Calculated properties

Q: What does transition-state theory on ωB97M-V//r2SCAN+rVV10 give for the reaction O-H* + Ta(NtBu)(NMe2)3 → O-Ta(NtBu)(NMe2)2* + HNMe2 (Ta(NtBu)(NMe2)3 = (tert-butylimido)tris(dimethylamido)tantalum) at a full inhibitor layer of (dimethylamino)trimethylsilane (bound by SiMe3(NMe2) + H* → SiC3H9* + C2H7N; 2.8 per nm²), less one molecule per cell, on a-SiO2 (4.1 OH/nm²) (surface cell area 1.45 nm², p = 10 Pa) (remark: not checked against measurements; one patch of a glass that a learned potential made; the slab has a lower form; with estimated vibrations)?
A: The E_a for desorption of the gaseous product (Arrhenius, 250 °C) is 0.70 eV and the log10 k_des (k_des in s⁻¹) for the gaseous product at 250 °C is 11.5.

Task: estimate the ωB97M-V//r2SCAN+rVV10 result for the reaction O-H* + SiMe2(C2H4CF3)(NMe2) → O-SiMe2(C2H4CF3)* + HNMe2 (SiMe2(C2H4CF3)(NMe2) = (dimethylamino)dimethyl(3,3,3-trifluoropropyl)silane) on a-HfO2 (6.7 OH/nm²) (in-plane cell area 1.19 nm²) (remark: r2SCAN+rVV10 missed its lab check on barriers; a higher saddle may lie on the way; one patch of a glass that a learned potential made).
Answer: activation barrier from the adsorbed state 1.01 eV and ΔE_TS (vs. separated reactants) -0.50 eV

Q: What does optB88-vdW//r2SCAN+rVV10 give for the reaction PC8H19O3* → C8H18 + PHO3* at a full inhibitor layer of octylphosphonic acid (bound by OctPO3H2 → PC8H18O3* + ½ H2; 5.4 per nm²) on clean W(110) (in-plane cell area 1.48 nm²) (remark: r2SCAN+rVV10 missed its lab check on layers' densities and losses; other bonds change too; the products may lie far above their lowest places)?
A: The reaction energy with products adsorbed is -0.50 eV.

Q: What does transition-state theory on rev-vdW-DF2//r2SCAN+rVV10 give for the reaction [C6H6N]* + SiH3(NSi2H6) → NSi2H6* + [C6H6N]SiH3 at a full inhibitor layer of aniline (bound by aniline → C6H6N* + ½ H2; 4.5 per nm²) on clean TiN(100) surface (surface cell area 1.78 nm², p = 10 Pa) (remark: not checked against measurements; a higher saddle may lie on the way; from a constrained structure, not a true saddle; its electronic state is in doubt; other bonds change too; the top may be a constrained point on the way into the layer; with estimated vibrations)?
A: The common logarithm of the net per-site reaction rate in s⁻¹ at 150 °C, competition from other reactions ignored is -35.6, the common logarithm of the net per-site reaction rate in s⁻¹ at 250 °C, competition from other reactions ignored is -29.5 and the common logarithm of the net per-site reaction rate in s⁻¹ at 350 °C, competition from other reactions ignored is -25.3.

Q: What does transition-state theory on r2SCAN+rVV10 give for the reaction [C5H7N2]* + Ru(tmm)(CO)3 → [C5H7N2]Ru(tmm)(CO)2* + CO (Ru(tmm)(CO)3 = tricarbonyl(trimethylenemethane)ruthenium) at a full inhibitor layer of 1,3-dimethylimidazol-2-ylidene (bound by IMe → C5H7N2* + ½ H2; 3.4 per nm²), less one molecule per cell, on clean Cu(111) (surface cell area 1.48 nm², p = 10 Pa) (remark: not checked against measurements; from a constrained structure, not a true saddle; the final products' energy is unknown; with estimated vibrations)?
A: The common logarithm of the net per-site reaction rate in s⁻¹ at 150 °C, competition from other reactions ignored is -33.0, the common logarithm of the net per-site reaction rate in s⁻¹ at 250 °C, competition from other reactions ignored is -26.9 and the common logarithm of the net per-site reaction rate in s⁻¹ at 350 °C, competition from other reactions ignored is -22.7.

Q: What does transition-state theory on optB88-vdW//r2SCAN+rVV10 give for the reaction C5H13O2Si* + H2 → C5H14O2Si + H* at a full inhibitor layer of trimethoxy(propyl)silane (bound by Si(nPr)(OMe)3 → SiC5H13O2* + CH2O* + ½ H2; 2.0 per nm²) on clean Mo(110) (surface cell area 1.54 nm², p = 10 Pa) (remark: r2SCAN+rVV10 missed its lab check on layers' densities and losses; with estimated vibrations)?
A: The E_a for desorption of the gaseous product (Arrhenius, 250 °C) is 1.56 eV and the log10 k_des (k_des in s⁻¹) for the gaseous product at 250 °C is 6.1.

Task: estimate the transition-state theory on optB88-vdW//r2SCAN+rVV10 result for the reaction [C4H9S]* + MoO2Cl2 → Cl* + [C4H9S]MoO2Cl at a full inhibitor layer of butanethiol (bound by BuSH → C4H9S* + ½ H2; 6.5 per nm²), less one molecule per cell, on clean NiAl(110) surface (surface cell area 0.92 nm², p = 10 Pa) (remark: not checked against measurements; from a constrained structure, not a true saddle; the adsorbed precursor is ionized, so this holds only at about one per cell; the products lie above the transition state; the reference layer relaxed to a lower form; the top may be a constrained point on the way into the layer; with estimated vibrations).
Answer: common logarithm of the net per-site reaction rate in s⁻¹ at 250 °C, competition from other reactions ignored 4.1, common logarithm of the net per-site reaction rate in s⁻¹ at 400 °C, competition from other reactions ignored 4.1 and common logarithm of the net per-site reaction rate in s⁻¹ at 550 °C, competition from other reactions ignored 3.7

Q: What does transition-state theory on rev-vdW-DF2//r2SCAN+rVV10 give for the reaction [C4H9S]* + CoCp2 → C5H5* + [C4H9S]Co(C5H5) (CoCp2 = bis(cyclopentadienyl)cobalt) at a full inhibitor layer of butanethiol (bound by BuSH → C4H9S* + ½ H2; 5.7 per nm²), less one molecule per cell, on clean Ru(0001) (surface cell area 1.57 nm², p = 10 Pa) (remark: not checked against measurements; from a constrained structure, not a true saddle; the true top may be higher; with estimated vibrations)?
A: The common logarithm of the forward reaction rate coefficient (per second, from the adsorbed state) at 250 °C is -6.3.